DFT results

YbKS2 (R-3m), at 300 kelvin | DFT-r2SCAN | phonon thermal conductivity along the a axis 8.4 W/(m K) | κL along b 8.4 W/(m K) | lattice thermal conductivity along [001] 3.1 W/(m K)
CaY2Te4 (P2/m), at 600 K | r2SCAN+rVV10 | κ_lat 1.8 W/(m K) | lattice contribution to thermal conductivity in the isotopically pure limit 1.8 W/(m K) | lattice thermal conductivity at a grain size of 100 nm 1.4 W/(m K) | lattice thermal diffusivity 1.5 mm²/s | isochoric heat capacity per unit volume 1.20 MJ/(m³ K) | heat-capacity-weighted anharmonic phonon linewidth as a percentage of frequency 2.8
V2ZnO6 (P-1), at 300 kelvin | DFT-r2SCAN | phonon thermal conductivity along the a axis 3.2 W/(m K) | κL along b 3.2 W/(m K) | lattice thermal conductivity along [001] 3.5 W/(m K)
B-type Gd2Si2O7, at 600 kelvin | DFT-r2SCAN | κ_lat 1.2 W/(m K) | lattice contribution to thermal conductivity in the isotopically pure limit 1.2 W/(m K) | lattice thermal conductivity at a grain size of 100 nm 1.2 W/(m K) | lattice thermal diffusivity 0.41 mm²/s | isochoric heat capacity per unit volume 2.98 MJ/(m³ K) | heat-capacity-weighted anharmonic phonon linewidth as a percentage of frequency 4.6
BaGa2Ge2O8 (P21/c), at 300 K | DFT-r2SCAN | phonon thermal conductivity along the a axis 2.4 W/(m K) | κL along b 2.4 W/(m K) | lattice thermal conductivity along [001] 2.4 W/(m K)
VScSbO6 (C2/c), at 600 kelvin | r2SCAN+U | phonon thermal conductivity along the a axis 3.7 W/(m K) | κL along b 3.2 W/(m K) | lattice thermal conductivity along [001] 2.8 W/(m K)
gudmundite (FeSbS), at 300 kelvin | DFT-r2SCAN | phonon thermal conductivity along the a axis 18 W/(m K) | κL along b 15 W/(m K) | lattice thermal conductivity along [001] 18 W/(m K)
Ti4Y2O11 (C2/c), at 300 kelvin | DFT-r2SCAN | κ_lat 2.5 W/(m K) | lattice contribution to thermal conductivity in the isotopically pure limit 2.5 W/(m K) | lattice thermal conductivity at a grain size of 100 nm 2.2 W/(m K) | lattice thermal diffusivity 0.93 mm²/s | isochoric heat capacity per unit volume 2.65 MJ/(m³ K) | heat-capacity-weighted anharmonic phonon linewidth as a percentage of frequency 3.2
Nb2SrO4 (Pbcm), at 600 kelvin | DFT-r2SCAN | phonon thermal conductivity along the a axis 14 W/(m K) | κL along b 4.1 W/(m K) | lattice thermal conductivity along [001] 12 W/(m K)
La4Ge3S12 (R3c), at 300 K | DFT-r2SCAN | phonon thermal conductivity along the a axis 0.42 W/(m K) | κL along b 0.42 W/(m K) | lattice thermal conductivity along [001] 0.82 W/(m K)
FeCoGe2O6 (C2/c), at 600 kelvin | r2SCAN+U | phonon thermal conductivity along the a axis 3.5 W/(m K) | κL along b 3.4 W/(m K) | lattice thermal conductivity along [001] 5.0 W/(m K)
In4ZnP4S (R3m), at 300 kelvin | r2SCAN+rVV10 | κ_lat 12 W/(m K) | lattice contribution to thermal conductivity in the isotopically pure limit 12 W/(m K) | lattice thermal conductivity at a grain size of 100 nm 5.0 W/(m K) | lattice thermal diffusivity 7.8 mm²/s | isochoric heat capacity per unit volume 1.53 MJ/(m³ K) | heat-capacity-weighted anharmonic phonon linewidth as a percentage of frequency 1.5
rutile GeO2 (P4_2/mnm), at 600 kelvin | DFT-r2SCAN | phonon thermal conductivity along the a axis 17 W/(m K) | κL along b 17 W/(m K) | lattice thermal conductivity along [001] 27 W/(m K)
ZrMnF6 (R-3), at 300 kelvin | r2SCAN+U | phonon thermal conductivity along the a axis 1.5 W/(m K) | κL along b 1.5 W/(m K) | lattice thermal conductivity along [001] 1.6 W/(m K)
NiTeO4 (P2_1/c), at 600 kelvin | r2SCAN+U | κ_lat 8.9 W/(m K) | lattice contribution to thermal conductivity in the isotopically pure limit 9.0 W/(m K) | lattice thermal conductivity at a grain size of 100 nm 6.6 W/(m K) | lattice thermal diffusivity 2.6 mm²/s | isochoric heat capacity per unit volume 3.44 MJ/(m³ K) | heat-capacity-weighted anharmonic phonon linewidth as a percentage of frequency 2.1
SnBiLaO6 (P-31c), at 300 kelvin | DFT-r2SCAN | phonon thermal conductivity along the a axis 6.8 W/(m K) | κL along b 6.8 W/(m K) | lattice thermal conductivity along [001] 5.0 W/(m K)